Computed values

Q: What does r2SCAN+rVV10 with HSE06 band edges give for the Cu self-interstitial in triclinic CuTiPSe5 (space group P-1, No. 2)?
A: The transition level above valence band (+1/0) is 0.53 eV and the transition level below conduction band (+1/0) is 0.41 eV.